Simulation summary

Task: estimate the MACE-MPA-0 (machine-learned potential) result for GaBP2 [R3m] ((10-10) in-plane biaxial strain of +1.5%).
Answer: volume 16 Å³/atom

Q: What does rMS-RPBEl give for Fr2GeCl4 [I4/mmm]?
A: The formation energy is -1.4 eV/atom.

Q: What does GW (G0W0@HSE06) give for NaGaS2 [P-3m1] (on the lattice of NaInS2)?
A: The theoretical smallest direct gap is 3.158 eV.

Task: estimate the rVV10 result for orthorhombic copper germanate [Pmma] (remark: not the ground state).
Answer: lowest optical phonon at the zone centre (negative if imaginary) 57.79 cm⁻¹

Q: What does r2SCAN give for SrPt3P (strontium platinum phosphide) [P4mm]?
A: The volume is 18 Å³/atom.

Task: estimate the MACE-MPA-0 (machine-learned potential) result for TaCu2 intermetallic [P6/mmm] (remark: without LO-TO splitting).
Answer: highest zone-center phonon 230 cm-1

Task: estimate the PBEsol result for LaInAl2N4 (lanthanum indium aluminum nitride) [I-4].
Answer: bulk modulus 122 GPa

Task: estimate the HISS result for ScHfMo4 intermetallic [F-43m].
Answer: Poisson's ratio (Hill average) 0.344, longitudinal speed of sound in a polycrystal 5.566 km/s, transverse speed of sound in a polycrystal 2.714 km/s and elastic Debye temperature 347.9 K

Task: estimate the PBEsol result for Au2Ge2BiSb [Pm] (-1% [001] uniaxial strain).
Answer: density of states within about 0.2 eV of the Fermi level 0.434 states/eV per atom

Task: estimate the r2SCAN result for NbFeCoSi (niobium iron cobalt silicide) [F-43m].
Answer: lattice constant a 5.837 Å, density 7.874 g/cm³ and mean distance to the nearest neighbour 2.528 Å

Q: What does LAK give for Ga3AlPAs3 [Amm2] ((001) in-plane biaxial strain of -0.75%)?
A: The volume is 23 Å³/atom.

Q: What does rVV10 give for ordered Si0.5Ge0.125Sn0.375 [Pmm2] ((010) in-plane biaxial strain of +0.8%)?
A: The density of states within about 0.2 eV of the Fermi level is 0.057 states/eV per atom, the energy relative to the unstrained cell is 1.255 meV/atom and the mean in-plane stress, positive in tension is 0.926 GPa.